Calculated properties

aqueous conversion of [Cr(C6H4O2)(OH)(H2O)3] (octahedral, quartet, ligand bound by 2 phenolic O) to [Cr(C6H5O2)(OH)2(H2O)3] (octahedral, quartet, ligand bound by 1 phenolic O, protonated at phenolic O), balanced by liquid water; ligand, in any protonation state: catecholate by ωB97M-V/SMD//B3LYP-D4 with no outer waters (remark: not checked against measurements) => ΔG° at 25 °C 26.7 kJ mol⁻¹
aqueous conversion of [Mn(C6H4O2)2(H2O)]²⁻ (trigonal bipyramidal, sextet, ligand bound by 4 phenolic O) to [Mn(C6H4O2)2(H2O)]²⁻ (square pyramidal, sextet, ligand bound by 4 phenolic O), ligand, in any protonation state: catecholate by ωB97M-V/SMD//B3LYP-D4 with 12 explicit outer waters and a learned potential's vibrations (remark: not checked against measurements; unsure by about 10 kJ/mol) => ΔG° at 25 °C 10.0 kJ mol⁻¹
the aqueous conversion of [WF4(H2O)2] (octahedral, triplet) to [WF4(H2O)3] (capped trigonal prismatic, triplet), balanced by liquid water by PBE0-D3(BJ)/SMD//B3LYP-D4 with no outer waters (remark: not checked against measurements) => ΔG° at 25 °C 46.1 kJ mol⁻¹
aqueous conversion of [Hf(C6H5O3)(OH)3(H2O)] (distorted octahedral, singlet, ligand bound by 1 carbonyl O and 1 phenolic O) to [Hf(C6H5O3)(OH)3] (trigonal bipyramidal, singlet, ligand bound by 1 carbonyl O and 1 phenolic O), balanced by liquid water; ligand, in any protonation state: maltolate by LC-ωPBE-D3(BJ)/SMD//B3LYP-D4 with no outer waters (remark: not checked against measurements) => ΔG° at 25 °C 12.9 kJ mol⁻¹
aqueous conversion of [WO(C2H3O2)(OH)2(H2O)2] (distorted octahedral, doublet, ligand bound by 1 carboxyl O) to [WO(C2H3O2)(OH)2(H2O)] (trigonal bipyramidal, doublet, ligand bound by 1 carboxyl O), balanced by liquid water; ligand, in any protonation state: acetate by r²SCAN-D4/SMD//B3LYP-D4 with no outer waters (remark: not checked against measurements) => ΔG° at 25 °C 16.2 kJ mol⁻¹
the aqueous conversion of [TiCl3(OH)2(H2O)]²⁻ (distorted octahedral, doublet) to [TiCl3(OH)2]²⁻ (trigonal bipyramidal, doublet), balanced by liquid water by LC-ωPBE-D3(BJ)/SMD//B3LYP-D4 with no outer waters (remark: not checked against measurements) => ΔG° at 25 °C -14.7 kJ mol⁻¹
the aqueous conversion of [La(C6H4O2)(OH)(H2O)4] (distorted pentagonal bipyramidal, singlet, ligand bound by 2 phenolic O) to [La(C6H4O2)(OH)(H2O)5] (dodecahedral, singlet, ligand bound by 2 phenolic O), balanced by liquid water; ligand, in any protonation state: catecholate by ωB97M-V/SMD//B3LYP-D4 with no outer waters (remark: not checked against measurements) => ΔG° at 25 °C 11.9 kJ mol⁻¹
aqueous conversion of [Hg(NH2OH)2(H2O)3]²⁺ (distorted square pyramidal, singlet, ligand bound by 2 amine N, protonated at O on N ×2) to [Hg(NH2OH)2(H2O)2]²⁺ (seesaw, singlet, ligand bound by 2 amine N, protonated at O on N ×2), balanced by liquid water; ligand, in any protonation state: hydroxylamine by ωB97M-V/SMD//B3LYP-D4 with no outer waters (remark: not checked against measurements) => ΔG° at 25 °C 6.0 kJ mol⁻¹